Calculated properties

According to HSE06 + SOC, conduction electrons in Mo₂TiSe₄S₂ [P3m1, No. 156] has a Seebeck coefficient at 600 K and a carrier concentration of 1e+18 cm⁻³ of -1 uV/K, a Seebeck coefficient at 600 K and a carrier concentration of 1e+19 cm⁻³ of -8 uV/K, a Seebeck coefficient at 600 K and a carrier concentration of 1e+20 cm⁻³ of -71 uV/K and a Seebeck coefficient at 600 K and a carrier concentration of 1e+21 cm⁻³ of -115 uV/K.